Computed values

rev-vdW-DF2 gives the band of the antisymmetric Si-O stretch of O bonded to two Si (one mode per cell) at the reacting site after the step O-H* + Si(nPr)(OMe)3 → O-Si(nPr)(OMe)2* + MeOH on low-cristobalite SiO2(101) (single-silanol coverage: 4.9 nm⁻²) (simulation cell of 1.6 nm²) (remark: not checked against measurements; the product may have lower forms) an IR intensity per cell from the dynamic dipole normal to the surface of 190 km/mol.
PBEsol predicts that the band of the antisymmetric deformation of GeH3 bonded to Si (2 modes per cell) at the reacting site after the step GeH4(g) → GeH3* + H* (at two bonded surface atoms (bare Si and bare Si)) on Si(110) slab with H atoms on the remaining surface sites (simulation cell of 1.3 nm²) (remark: not checked against measurements; the product may have lower forms; rough, from few k-points) has a per-cell infrared absorption intensity summed over x and y in the surface plane of 130 km/mol.